First-principles data

Task: estimate the MACE-MPA-0 (machine-learned potential) result for CoFeMnNi [P2/m].
Answer: B_0 147 GPa